Simulation summary

Si(111):H (1 H per top Si), etch step (*Si)GeBr3 + HCl(g) → *SiH + GeBr3Cl(g) (HCl breaking the last Ge-Si back bond), A_cell = 1.15 nm²
functional: HSE06-D3(BJ)//r2SCAN+rVV10 with a ωB97M-V cluster correction
remark: r2SCAN+rVV10 missed its lab check on barriers
reaction barrier measured from the adsorbed initial state: 2.85 eV
transition-state energy minus the sum of the isolated reactant energies: 2.61 eV
E_a,rev (from adsorbed products): 2.55 eV
overall barrier height (greatest energy of any state above any preceding one, desorption steps included): 2.85 eV

zinc-blende InP (F-43m), Li on In's site, in its lowest form at each charge
functional: r²SCAN
relaxation volume in charge state -1 with the Fermi level at the valence band maximum: -8.3 Å3
Ω_rel for q = -1 with E_F at the conduction-band minimum: -22.0 Å3
∂E^f/∂ε_biax, (001) plane, tensile ε > 0, q = -1, E_F = VBM: 32 meV/%
strain derivative of the defect formation energy for uniaxial stress along [110] (tensile strain positive), charge state -1, E_F at the VBM, minimum over defect orientations: -2 meV/%
max ∂E_form/∂ε for [110] uniaxial stress, tension positive, maximum taken over orientations, charge state q = -1, ε_F = VBM: 34 meV/%

LaF3(0001) surface, reaction LaH* + F* + SiH4(g) → LaH2* + SiH3F(g) at a top La atom (originally bonded to 9 F), 1.33 nm² slab cell
functional: r2SCAN+rVV10
remark: not checked against measurements
energy of reaction for ligand uptake: 1.32 eV

monoclinic ZrO2 (P21/c), copper substituting for zirconium, charge +1, spin 1, about C1 symmetry, nucleus: Zr with 7 O at 2.07 to 2.19 Å, 4.46 Å from the atom with the most spin
functional: DD-PBE0 on HSE06 geometries
remark: a lower, rearranged state exists
atomic spin population (Voronoi partitioning): -0.019 electrons

Si27C18O45H54 supercell representing low-k OSG (SiCOH) with 2 terminal methyls per 3 Si, reaction Si-O + HF → Si-F + H-O of one molecule with one Si-O bond, representative scissile bond of 1.61 Å, attacked Si center 4-fold coordinated by O, departing O 2-fold by Si with a bond angle of 145°
functional: r2SCAN on r2SCAN+rVV10 geometries
remark: not checked against measurements; the glass is a bond-switching model
pre-reactive complex energy relative to the separated reactants (free molecule and empty glass): -0.38 eV

gas-phase reaction Cu(NMe2) → CuH + MeN=CH2
functional: r2SCAN-D4//PBE0-D3(BJ)
remark: not checked against measurements
ΔH^‡(298 K), single step: 139.1 kJ/mol

orthorhombic TiSi2 (Fddd), freestanding NW (wire axis ∥ [010], D = 0.95 nm), a < b < c setting, 42 atoms per wire unit cell, composition Ti14Si28
functional: PBEsol on rescaled r2SCAN geometries
remark: partly reconstructed from the ideal cut
electronic density of states at the Fermi energy, N(E_F): 0.537 states/(eV atom)

N-for-O substitution in amorphous In-Zn oxide with 1 In to every 1 Zn, oxygen site, original nearest neighbors: Zn 1.97 Å, In 2.17 Å, In 2.17 Å, In 2.22 Å
functional: HISS
remark: a learned potential made the glass; not checked against measurements, and a related check on crystals missed; one site in one model
trap depth E_c − E_t (+/−): 0.88 eV
trap level E_t − E_v (+/−): 1.88 eV

cubic RhAl (Pm-3m), chlorine diffusing interstitially, at the highest-energy saddle point for 3D diffusion, Cl coordinated by 4 Al and 2 Rh
functional: r²SCAN
closest Cl-Al contact: 2.10 Å
closest Cl-Rh contact: 2.14 Å
distance from Cl to the nearest ideal Rh lattice site: 1.56 Å
site-to-site distance d for the Cl jump: 1.26 Å

amorphous 1:1:2 indium-gallium-zinc oxide, O atom (bonded to 2 In and 2 Zn; 3.17 Å from the defect) at an O vacancy (charge 0; the missing O was bonded to 2 In and 2 Zn; nearest metals Zn at 1.7 Å, In at 1.8 Å, In at 2.5 Å, Zn at 2.6 Å and Zn at 3.5 Å)
functional: LAK on r2SCAN geometries
remark: such values missed their lab check; a learned potential made the glass; the sign means little, as η is near 1
¹⁷O quadrupolar coupling constant C_Q: -0.90 MHz

one Ti atom on free-standing monolayer 1T-PtS2 with two S vacancies, one in each face and as close as they can be
functional: HSE06+rVV10 on r2SCAN+rVV10 geometries
remark: not checked against measurements; may not be converged; the empty opening is metastable; a trap on the path costs more to leave
energy barrier for passing through the monolayer from the landing site: 0.39 eV

monoclinic HfO2, nitrogen–nitrogen defect pair (N_O–N_O), charge +1, spin 1/2, on the O site with 3 Hf at a mean 2.08 Å and the O site with 3 Hf at a mean 2.08 Å, about C1 symmetry, nucleus: O with 3 Hf at 2.05 to 2.11 Å, 2.72 Å from the atom with the most spin
functional: r2SCAN on HSE06 geometries
remark: in a test radical the isotropic part was over 25% off the all-electron value
isotropic part of the ¹⁷O hyperfine tensor: -7.88 MHz
¹⁷O anisotropic HFCC A_aniso (A∥ = A_iso + 2A_aniso): -3.74 MHz

Sc-substituted wurtzite AlN (50% cation-site substitution), (0001) film, in-plane biaxial strain -2%, a single quasi-random Al24Sc24N48 configuration
functional: r2SCAN+rVV10
average Bader charge of Al: 2.49 e
average Bader charge of Sc: 1.87 e
average Bader charge of N: -2.18 e

OH-terminated α-cristobalite SiO2(101) (4.9 single silanols/nm²), etch step (*O)3Si(OH) + HF(g) → (*O)3SiF + H2O(g) (HF replacing OH, with a neighbouring group of the surface as the proton's relay), 1.63 nm² slab cell
functional: ωB97M-V//r2SCAN+rVV10
remark: not checked against measurements
reactant adsorption energy before reaction (negative means binding): -0.63 eV
reaction energy ΔE = E(separated products) − E(separated reactants): -0.23 eV
overall reaction energy at the most favorable site found, separated reactants to separated products: -0.32 eV
ΔE from separated reactants to adsorbed products, prior to desorption: -0.48 eV
desorption energy of the product molecule: 0.25 eV

gaseous Ta(CF3)F4, name: tetrafluoro(trifluoromethyl)tantalum
functional: binary-encounter-Bethe (BEB) theory on Hartree-Fock orbitals with an ωB97M-V threshold
remark: not checked against measurements; Hartree-Fock's electronic state may differ from DFT's
total electron impact ionisation cross-section at 200 eV: 10.1 Å²
total electron impact ionisation cross-section at 500 eV: 6.92 Å²
total electron impact ionisation cross-section at 1000 eV: 4.46 Å²

midpoint of the γ-line for 1/6[11-2] slip on (111) in a disordered fcc Al0.917Li0.083 solid solution, no segregation
functional: r²SCAN
remark: not checked against measurements
γ_GSF: 189 mJ/m²

free-standing (001) slab of polar orthorhombic (Pca21) HfO2 with 6 cation layers, P ∥ c, 1×2 supercell of area 52 Å², 2 OH⁻/H⁺ adsorbate pairs on the +/− polar faces, 2 Nd on Hf sites plus 1 V_O, dopants in the first cation layer at the − face
functional: one-shot HSE06 on r2SCAN+rVV10 orbitals and geometries
remark: the same calculation in r2SCAN+rVV10 missed its lab check; the doped film is only metastable with the dopants in the middle
segregation energy from the film's middle (negative if favorable): -0.561 eV per Nd

reaction Ru(EtCp)(dmpd)* → Ru(CH3C(CH)CHC(CH2)CH3)(EtCp)* + H* on Ru(0001), dmpd: 2,4-dimethylpentadienyl
functional: rev-vdW-DF2
remark: this method missed its lab check
TS energy vs. gas-phase reactant: -1.12 eV

bare Cu(111), ordered monolayer of the sulfonic acid C12H26O3S (R-SO3H → RSO3* + ½ H2, R = dodecyl), 5.21 molecules per nm², 2 per cell
functional: BEEF-vdW on rev-vdW-DF2 geometries
remark: this kind of calculation missed its lab check; such changes were mostly too negative
overlayer-induced change in work function ΔW: -0.37 eV

the aqueous equilibrium [Cu(C2H5O7P2)(H2O)4]⁻ ⇌ [Cu(C2H5O7P2)(OH)(H2O)2]²⁻ + H2O + H⁺, ligand, in any protonation state: 1-hydroxyethane-1,1-diphosphonate
functional: r2SCAN-D4/SMD//B3LYP-D4 with 12 explicit outer waters
remark: the same calculation in ωB97M-V/SMD missed its lab check; the method's mean absolute error on like measurements is 2.6 log units
acid dissociation constant (pKa) at 25 °C: 5.2

Mo((CH3)3CN)2(N(CH3)2) adsorbed on Mo(110)
functional: rev-vdW-DF2
remark: this method missed its lab check
formation energy taking Mo(s), CH4(g), NH3(g) and H2(g) as the reference states: 4.25 eV

F penetration into Al(111), 2.0 F atoms per nm², from the lowest-energy adsorption site to the lowest-energy subsurface site at depth ≤ 2.15 Å
functional: RPBE + harmonic transition-state theory on rescaled rev-vdW-DF2 geometries and vibrations
remark: not checked against measurements; has an imaginary mode, so a lower structure may lie near
log₁₀(k/s⁻¹) at 200 °C: -10.3
log₁₀(k/s⁻¹) at 300 °C: -6.4
log₁₀(k/s⁻¹) at 400 °C: -3.7

a-ZrO2 on a-Al2O3, Zr atom (bonded to 5 O at 2.04 to 2.48 Å; 2.5 Å from the defect's centre; 2.0 Å into the amorphous ZrO2 from the interface) at an O vacancy (charge 0; 3.1 Å into the amorphous ZrO2 from the interface) in a stack
functional: HSE06 ΔSCF
remark: atoms' shifts narrowly missed their lab check; one small model of the interface; includes a wider rearrangement of the stack
ΔE_B(Zr 3d) relative to the same atom in the defect-free system: -2.00 eV

gaseous Ru(MeCp)2, name: bis(methylcyclopentadienyl)ruthenium
functional: ωB97M-V//ωB97X-D3(BJ)
Ru 4d character of the orbital vacated on vertical ionization: 85 %
C 2p character of the orbital vacated on vertical ionization: 13 %
root-mean-square orbital radius r_rms of the electron removed by vertical ionization: 1.4 Å

clean W(110) surface, O atom (bonded to C, and to W of the surface) of intact adsorbed CO2, coverage 0.88 × 10¹⁴ cm⁻²
functional: RPBE ΔSCF on r2SCAN+rVV10 geometries
remark: not checked against measurements; at best metastable, as a reacted form is lower
O 1s XPS chemical shift referenced to O bonded to C in the free CO2 molecule after addition of the adsorbate-free surface's work function: -5.85 eV

amorphous InGaZnO4, O atom (bonded to 1 In and 2 Ga; 2.62 Å from the defect) at an O vacancy holding one H (charge +1; as H on metal; the missing O was bonded to 1 In, 1 Ga and 2 Zn; nearest metals Ga at 1.9 Å, In at 2.3 Å, Zn at 2.6 Å, Zn at 3.1 Å and In at 3.6 Å)
functional: r²SCAN
remark: such values missed their lab check; a learned potential made the glass; includes a lasting rearrangement of the glass
¹⁷O quadrupolar coupling constant C_Q: 4.75 MHz
quadrupolar asymmetry parameter η_Q: 0.17

AlH2(hfac)* → AlH2* + hfac* on the Rh(111) surface, hfac: hexafluoroacetylacetonate
functional: optB88-vdW//rev-vdW-DF2
remark: this method puts whole depositions too far uphill; a bond is so stretched that an adsorbate may be little more than its pieces
reaction energy E_rxn, non-interacting separate adsorbates: 0.70 eV

transfer of one I atom from SiI2N(C(CH3)(NCH(CH3)2))(CH(CH3)2)* to the Si-terminated CoSi2(111) surface, leaving SiIN(C(CH3)(NCH(CH3)2))(CH(CH3)2)*
functional: optB88-vdW//rev-vdW-DF2
remark: not checked against measurements
reaction energy E_rxn, non-interacting separate adsorbates: -0.54 eV

the gas-phase reaction MoOCl3 → MoCl3 + O
functional: a collision-limit estimate on CCSD(T)//PBE0-D3(BJ)
remark: not checked against measurements
log10 of an upper bound on the high-pressure rate constant in s⁻¹ at 200 °C: -47.9
log10 of an upper bound on the high-pressure rate constant in s⁻¹ at 300 °C: -36.6
log10 of an upper bound on the high-pressure rate constant in s⁻¹ at 400 °C: -28.7

gallium- and molybdenum-doped TiO2 anatase (2 Ga and 1 Mo in place of titanium in 8 formula units), most stable ordering identified (Cm), optimized at zero stress
functional: GGA-PBEsol
remark: not checked against measurements
frequency of the lowest optical mode at Γ in the 24-atom cell without LO-TO splitting: 60 cm^-1
highest optic-mode wavenumber at the Brillouin-zone centre (cell of 24 atoms, LO–TO splitting omitted): 837 cm^-1

amorphous 3:1:2 indium-gallium-zinc oxide, In atom (bonded to 6 O; 3.74 Å from the defect) at an O vacancy holding two H (charge +2; as one H on metal and a hydroxyl; the missing O was bonded to 2 In, 1 Ga and 1 Zn; nearest metals In at 2.0 Å, In at 2.2 Å, Ga at 2.2 Å, Zn at 2.9 Å and Ga at 3.4 Å)
functional: LAK on r2SCAN geometries
remark: such values missed their lab check, which had only other elements; a learned potential made the glass
¹¹⁵In C_Q: 250 MHz

PtCl4²⁻ ion in water solution, singlet square-planar complex
functional: ωB97M-V/SMD//B3LYP-D4 with no outer waters
platinum–chlorine Wiberg bond order (WBO): 0.45